Calculated properties

PBEsol run on A-La₂O₃, K interstitial (Kᵢ), in the lowest form on its migration path (remark: not checked against measurements) finished: min eig(P_ij), elastic dipole tensor, q = +1, E_F − E_VBM = 0 (positive for expansion) = 6.4 eV, intermediate principal component of the defect elastic dipole in charge state +1, Fermi energy at the valence-band maximum, positive for a defect that expands the host = 13.7 eV, maximum principal elastic dipole, charge +1, E_F − E_VBM = 0 (positive for expansion) = 13.7 eV
r2SCAN run on a-InGaZnO₄ model prepared by cooling at 270 K/ps, O atom (bonded to 1 Ga and 3 Zn; 3.68 Å from the defect) at interstitial H (charge +1; as a hydroxyl; nearest metals Ga at 2.5 Å, Ga at 2.6 Å, Ga at 2.7 Å, In at 2.8 Å and Zn at 2.8 Å) (remark: not checked against measurements; a learned potential made the glass; without the cell's charged background, about 0.2 eV higher per unit of positive charge; with the core hole its sign may differ) finished: initial-state oxygen 1s core-electron binding energy minus its mean value in the film without defects = -0.07 eV, O 1s BE shift (initial state only, same atom, defective minus pristine) = 0.09 eV
LAK on r²SCAN geometries run on a-In–Ga–Zn–O with cation ratio In:Ga:Zn = 1:1:2, Zn atom (bonded to 4 O; 3.76 Å from the defect) at interstitial H (charge -1; as a hydroxyl; nearest metals Ga at 2.5 Å, In at 2.7 Å, Ga at 2.8 Å, In at 3.0 Å and Zn at 3.1 Å) (remark: such values missed their lab check; a learned potential made the glass; the structure isn't a minimum in HSE06; metals trap two of the electrons, and in HSE06 such forms are almost never as stable as charge +1; includes a lasting rearrangement of the glass) finished: C_Q(⁶⁷Zn) = 17.6 MHz
rev-vdW-DF2 run on RuI₃(ads) on RuAl(100) with Al termination (remark: some starts fell apart, so it may be short-lived) finished: ZPE change on adsorption = 0.01 eV, adsorbate net charge from Bader charge analysis = -3.03 e, adsorbate-induced work function change, one adsorbate per 1.07 nm² = 1.68 eV, largest harmonic frequency of the adsorbed species = 160 cm^-1
detailed balance with unit sticking on rev-vdW-DF2 run on SiI₃N(CH₃)₂(ads) on Mo₅Si₃(110) with Si termination (remark: this method missed its lab check on binding energies) finished: base-10 logarithm of the desorption rate constant in s⁻¹ at 200 °C = 8.0, base-10 logarithm of the desorption rate constant in s⁻¹ at 300 °C = 9.7, base-10 logarithm of the desorption rate constant in s⁻¹ at 400 °C = 10.9
HSE06 run on Mo (Im3̄m) (remark: not checked against measurements) finished: S_F, summed over both spins = 45.2 Å⁻², ⟨v_F⟩ = 10.7 ×10⁵ m/s, density of states at the Fermi level = 0.436 states/(eV atom)
RPBE//r²SCAN+rVV10 run on bare Cu(100), etch step XeF2(g) → F (on 2 Cu) + XeF (on 2 Cu) (XeF2 breaking its Xe-F bond), 1.01 nm² cell (remark: not checked against measurements) finished: reaction energy relative to the separated reactants = -1.44 eV
HSE06 run on α-Al2O3 (R-3c), Si on Al's site next to a vacancy of O, charge 0, spin 1/2, about C1 symmetry, nucleus: Al with 5 O at 1.87 to 2.05 Å, 3.11 Å from the atom with the most spin (remark: this charge is never the stable one) finished: quadrupole coupling constant C_Q(²⁷Al) = 5.01 MHz, quadrupole asymmetry parameter = 0.55, net spin within the atom's Voronoi cell = 0.218 electrons, s contribution to the site's PAW-sphere spin magnetisation = 0.052 electrons, p-orbital spin population in the atom's PAW sphere = 0.043 electrons, atomic d spin population ρ_d (PAW sphere) = 0.010 electrons
r²SCAN+rVV10 run on hydroxylated m-ZrO₂(1̄11) with 4.5 bridging OH groups per nm², reaction O-Zr(NMe2)3* + H2O → O-Zr(NMe2)2(OH)* + HNMe2 (co-reactant's ligand exchange; following O-H* + Zr(NMe2)4 → O-Zr(NMe2)3* + HNMe2; the grafted Zr is bonded to two O of the surface), 1.33 nm² cell (remark: this method missed its lab check on barriers; a higher saddle may lie on the way; the barrier may be largely the molecule's release from another site) finished: forward reaction barrier from the adsorbed state = 1.21 eV, transition-state energy relative to the separated reactants = -0.03 eV, reverse activation energy from the adsorbed products = 0.94 eV
binary-encounter-Bethe (BEB) theory on Hartree-Fock orbitals with an ωB97M-V threshold run on gaseous GeMe3(NC4H8), name: trimethyl(pyrrolidino)germane (remark: not checked against measurements) finished: 8 eV total electron ionisation (EI) cross-section = 0.0423 Å², 10 eV total electron ionisation (EI) cross-section = 0.458 Å², 12 eV total electron ionisation (EI) cross-section = 1.01 Å², 15 eV total electron ionisation (EI) cross-section = 3.01 Å², 20 eV total electron ionisation (EI) cross-section = 8.40 Å², 30 eV total electron ionisation (EI) cross-section = 16.4 Å²
LAK ΔSCF on r²SCAN geometries run on amorphous oxide of In and Zn in the atomic ratio 1:5, O atom (neighbours Zn at 1.97 Å (which has 4 O), Zn at 2.03 Å (5 O), In at 2.21 Å (6 O), In at 2.22 Å (6 O); 3.74 Å from the defect) at an O vacancy (charge +2; the missing O was bonded to 3 In; nearest metals In at 2.1 Å, In at 2.3 Å, In at 2.9 Å, Zn at 2.9 Å and Zn at 3.1 Å) (remark: not checked against measurements; a learned potential made the glass; includes a lasting rearrangement of the glass; without the cell's charged background, about 0.2 eV higher per unit of positive charge) finished: O 1s core-level binding energy shift relative to the O average in the defect-free film = -0.68 eV
harmonic transition-state theory on RPBE//rev-vdW-DF2 run on surface reaction C5H4(C2H5)* + O* → cyclo[C(CHCH₃)CHCHCHCH]* + OH* on the (111) facet of Ni (remark: the barrier may be too low, as DFT didn't follow the whole path) finished: log10 of the forward rate coefficient in s⁻¹ per surface site at 200 °C, for unit coverages of the reactants = 2.9, log10 of the forward rate coefficient in s⁻¹ per surface site at 300 °C, for unit coverages of the reactants = 4.6, log10 of the forward rate coefficient in s⁻¹ per surface site at 400 °C, for unit coverages of the reactants = 5.8, log10(k_rev/s⁻¹) at 300 °C, per site at unit coverages = 6.3
HSE06 ΔSCF on r²SCAN+rVV10 geometries run on (101)-oriented α-cristobalite SiO₂ with a single-silanol surface concentration of 4.9 × 10¹⁴ cm⁻², N atom (in a molecule with no bond to the surface; bonded to 2 C and Si; accepting an H bond from O) of intact adsorbed SiMe2(NMe2)2, coverage 0.61 per nm² (remark: not checked against measurements) finished: N 1s core-level binding energy minus that of N bonded to 2 C and one Si in SiMe2(NMe2)2(g) = 0.77 eV
HISS run on O vacancy near the amorphous HfO₂/amorphous SiO₂ interface, 0.3 Å into the amorphous HfO2 from interface 1, total charge +1, reaction: H in the O vacancy → the vacancy + H on a nearby anion (remark: one path at one site in one model; the products have a lower arrangement; not checked against measurements) finished: reverse reaction barrier = 0.15 eV, reaction energy ΔE_r (E_FS − E_IS) = 2.18 eV
scalar-relativistic Hartree-Fock run on an isolated pair of neutral W and Pt atoms, lowest electronic state found, relative to the separate atoms (remark: not checked against measurements) finished: E_int at R = 0.45 Å = 7603.3 eV, E_int at R = 0.5 Å = 5342.3 eV, E_int at R = 0.6 Å = 2700.4 eV, E_int at R = 0.7 Å = 1478.5 eV, E_int at R = 0.8 Å = 845.8 eV, E_int at R = 0.9 Å = 498.1 eV
transition-state theory with Eckart tunneling on PW6B95-D3(BJ)//ωB97X-D3(BJ) run on the gas-phase addition OsO4 + Si2H6 → OsO2(SiH3O)2 (remark: not checked against measurements; may be far slower at low pressure) finished: log10 of the high-pressure-limit rate constant (cm³ molecule⁻¹ s⁻¹) at 100 °C = -22.0, log10 of the high-pressure-limit rate constant (cm³ molecule⁻¹ s⁻¹) at 200 °C = -20.3, log10 of the high-pressure-limit rate constant (cm³ molecule⁻¹ s⁻¹) at 300 °C = -19.1, log10 of the high-pressure-limit rate constant (cm³ molecule⁻¹ s⁻¹) at 400 °C = -18.3